Simulation summary

| crystal | theory | remark | BDE at 0 K [eV] |
|---|---|---|---|
| dissociation of FeCl2(CO)3 into FeCl(CO)3 and Cl in the gas phase | ωB97M-V//ωB97X-D3(BJ) | not checked against measurements; far from the other functionals; a ground state's spin is unsure | 3.14 |